Computed values

orthorhombic intermetallic CuPdAg<sub>4</sub> [Pmmm] by PBEsol (remark: doubtful) -> DOS within ~0.2 eV of E<sub>F</sub> 0.264 states/eV per atom
Hf5ZrO3 [P31m] by optB88-vdW -> DOS within ~0.2 eV of E<sub>F</sub> 0.252 states/eV per atom
trigonal ordered Sn<sub>0.5</sub>Ge<sub>0.5</sub>Pb<sub>3</sub> [P3m1] by HSE06 -> DOS within ~0.2 eV of E<sub>F</sub> 0.216 states/eV per atom, polycrystalline shear modulus in the Voigt-Reuss-Hill approximation 13.71 GPa, isotropic Young's modulus in the Voigt–Reuss–Hill (VRH) scheme 36.13 GPa, elastic tensor component C<sub>11</sub> 51.58 GPa, elastic tensor component C<sub>12</sub> 24.30 GPa, elastic tensor component C<sub>13</sub> 22.55 GPa
CaHfPt2 [P4/mmm] by WC -> DOS within ~0.2 eV of E<sub>F</sub> 0.535 states/eV per atom, average v<sub>F</sub> 5.618 10⁵ m/s
monoclinic intermetallic NbCo [P2/m] by r2SCAN -> DOS within ~0.2 eV of E<sub>F</sub> 1.087 states/eV per atom
cubic hafnium tantalum fluoride (HfTaF<sub>6</sub>) [Fm-3m], on the lattice of HfVF6 by PBEsol+SOC (remark: doubtful: a missing or small moment may come from starting with too little spin, or none) -> DOS within ~0.2 eV of E<sub>F</sub> 0.801 states/eV per atom
orthorhombic Al<sub>4</sub>AsN<sub>3</sub> [Pmm2] by SCAN -> DOS within ~0.2 eV of E<sub>F</sub> 0.100 states/eV per atom
Rb2WOCl5 [I4mm] by BLYP -> DOS within ~0.2 eV of E<sub>F</sub> 0.444 states/eV per atom